| formula | space group | case | functional | result |
|---|---|---|---|---|
| cubic manganese rhodium bismuth antimonide (Mn4Rh4BiSb3) | P-43m, cubic | - | mBEEF | N(E) within ~0.4 eV of EF 0.645 states/eV per atom; spin polarization near the Fermi level -2.05 %; largest atomic spin magnetic moment 4.078 μB |
| VPt3 | Pm-3m | -1.5% uniaxial strain along [001] | DFT (r2SCAN) | softest optical mode frequency at q = 0 (negative if unstable) 111.6 1/cm |